| Compound | Symmetry | System | Method | Remark | Electrical resistivity at T = 295 K for a square cross-section interconnect line with 5 nm width [μΩ cm] | Electrical resistivity at T = 295 K for a square cross-section interconnect line with 10 nm width [μΩ cm] | Electrical resistivity at T = 295 K for a square cross-section interconnect line with 20 nm width [μΩ cm] | Electrical resistivity at T = 295 K for a square cross-section interconnect line with 50 nm width [μΩ cm] |
|---|---|---|---|---|---|---|---|---|
| orthorhombic NbRh | Pmma, No. 51 | orientation-averaged, single crystal, diffuse surface scattering (p = 0) | PBEsol + a Boltzmann size-effect model | not checked against measurements; its bulk resistivity comes from a calculation that missed its lab check; the lattice has imaginary phonons at 295 K in one or more functionals | 53.0 | 43.8 | 39.4 | 36.9 |
| L10 PtCd | - | orientation-averaged, single crystal, diffuse surface scattering (p = 0) | r²SCAN + spin-orbit coupling + a Boltzmann size-effect model | not checked against measurements; its bulk resistivity comes from a calculation that missed its lab check | 27.4 | 16.1 | 10.2 | 6.66 |
| CaCu5-type SrCu5 | P6/mmm, No. 191 | orientation-averaged, single crystal, diffuse surface scattering (p = 0) | r²SCAN + a Boltzmann size-effect model | not checked against measurements; its bulk resistivity comes from a calculation that missed its lab check | 36.8 | 24.1 | 17.5 | 13.6 |
| cubic Li2RhAl | F-43m, No. 216 | orientation-averaged, single crystal, diffuse surface scattering (p = 0) | r²SCAN + a Boltzmann size-effect model | not checked against measurements; its bulk resistivity comes from a calculation that missed its lab check | 25.7 | 16.5 | 11.7 | 8.98 |